First-principles data

ScPO4 in P63mc
functional: r2SCAN
vibrational free energy (50 K): 88 meV/atom
vibrational free energy (100 K): 85 meV/atom
vibrational free energy (200 K): 73 meV/atom
vibrational free energy (298 K): 55 meV/atom
vibrational free energy (600 K): -33 meV/atom
vibrational free energy (1000 K): -201 meV/atom

tetragonal TaO2 in No. 88
functional: r2SCAN
vibrational free energy (50 K): 65 meV/atom
vibrational free energy (100 K): 64 meV/atom
vibrational free energy (200 K): 54 meV/atom
vibrational free energy (298 K): 37 meV/atom
vibrational free energy (600 K): -51 meV/atom
vibrational free energy (1000 K): -223 meV/atom

orthorhombic CaAg in No. 63
functional: r2SCAN
vibrational free energy (50 K): 19 meV/atom
vibrational free energy (100 K): 13 meV/atom
vibrational free energy (200 K): -15 meV/atom
vibrational free energy (298 K): -54 meV/atom
vibrational free energy (600 K): -219 meV/atom
vibrational free energy (1000 K): -498 meV/atom

orthorhombic Sr2CaSe3 in No. 71
functional: r²SCAN+rVV10
vibrational free energy (50 K): 24 meV/atom
vibrational free energy (100 K): 19 meV/atom
vibrational free energy (200 K): -4 meV/atom
vibrational free energy (298 K): -39 meV/atom
vibrational free energy (600 K): -189 meV/atom
vibrational free energy (1000 K): -447 meV/atom